DFT results

When AlH2(EtCp) adsorbed on Al/Ru-terminated RuAl(110) is calculated with rev-vdW-DF2 (remark: this method missed its lab check on binding energies; an adsorbate's ring lies on the surface, and has nearly left its metal), the harmonic Gibbs free energy of adsorption at 10 Pa and 200 °C is -2.98 eV, the harmonic Gibbs free energy of adsorption at 10 Pa and 300 °C is -2.66 eV and the harmonic Gibbs free energy of adsorption at 10 Pa and 400 °C is -2.35 eV.
When Al(dmap)Cl2 adsorbed on Al/Cu-terminated η2-CuAl(001) (axes b < c < a) (dmap: 1-dimethylamino-2-propoxide) is calculated with optB88-vdW//rev-vdW-DF2 (remark: the same calculation in rev-vdW-DF2 missed its lab check on binding energies), the harmonic Gibbs free energy of adsorption at 10 Pa and 200 °C is -0.65 eV, the harmonic Gibbs free energy of adsorption at 10 Pa and 300 °C is -0.36 eV and the harmonic Gibbs free energy of adsorption at 10 Pa and 400 °C is -0.07 eV.
We ran r2SCAN+rVV10//rev-vdW-DF2 on Al(CH$_{3}$CH(CH$_{2}$)CH$_{3}$)2F on Al-terminated Ni$_{2}$Al$_{3}$(10$\bar{1}$1) (remark: the same calculation in rev-vdW-DF2 missed its lab check on binding energies) and found that its harmonic Gibbs free energy of adsorption at 10 Pa and 200 °C is -0.86 eV, its harmonic Gibbs free energy of adsorption at 10 Pa and 300 °C is -0.56 eV and its harmonic Gibbs free energy of adsorption at 10 Pa and 400 °C is -0.26 eV.
We ran rev-vdW-DF2 on SiBr2I2 adsorbed on Si-terminated Mo5Si3(110) (remark: this method missed its lab check on binding energies) and found that its harmonic Gibbs free energy of adsorption at 10 Pa and 200 °C is -1.08 eV, its harmonic Gibbs free energy of adsorption at 10 Pa and 300 °C is -0.80 eV and its harmonic Gibbs free energy of adsorption at 10 Pa and 400 °C is -0.52 eV.
When Al(Me-amd)Cl$_{2}$ on NiAl(110) terminated by both Al and Ni (Me-amd: N,N'-dimethylacetamidinate) is calculated with rev-vdW-DF2 (remark: this method missed its lab check on binding energies), the harmonic Gibbs free energy of adsorption at 10 Pa and 200 °C is -0.02 eV and the harmonic Gibbs free energy of adsorption at 10 Pa and 300 °C is 0.29 eV.
We ran rev-vdW-DF2 on adsorbed CH$_{3}$NH$_{2}$ on the Al-terminated ZrAl$_{3}$(110) slab in the D0₂₃ structure (remark: this method missed its lab check on binding energies) and found that its harmonic Gibbs free energy of adsorption at 10 Pa and 200 °C is 0.11 eV, its harmonic Gibbs free energy of adsorption at 10 Pa and 300 °C is 0.36 eV and its harmonic Gibbs free energy of adsorption at 10 Pa and 400 °C is 0.60 eV.
We ran rev-vdW-DF2 on C$_{2}$H$_{2}$ adsorbed on Al/Cu-terminated θ-CuAl$_{2}$(101) (remark: this method missed its lab check on binding energies) and found that its harmonic Gibbs free energy of adsorption at 10 Pa and 200 °C is -0.75 eV, its harmonic Gibbs free energy of adsorption at 10 Pa and 300 °C is -0.49 eV and its harmonic Gibbs free energy of adsorption at 10 Pa and 400 °C is -0.24 eV.